Calculated properties

Formula; System; Functional; Remark; Stable charge with the Fermi level at the VBM of GaN [e]; Stable charge with the Fermi level at the CBM of GaN [e]
an N vacancy with added H near the interface of Si3N4 on the polar faces of GaN; 6.0 Å into the GaN from interface 2, the N face, (000-1), of GaN against Si3N4; TASK; "one site in one model; shallow levels aren't counted; the passivant doesn't stay bonded at the defect"; 2; 0.00
O interstitial near SiO2 on both polar faces of GaN; 0.2 Å into the GaN from interface 1, the Ga face, (0001), of GaN against SiO2, bonded to 4 Ga at charge +2, bonded to 3 Ga at charge -2; TASK; "one site in one model; shallow levels aren't counted; includes a wider rearrangement of the stack; the defect moves or rebonds away from this site; its depth differs with its charge"; 2; -2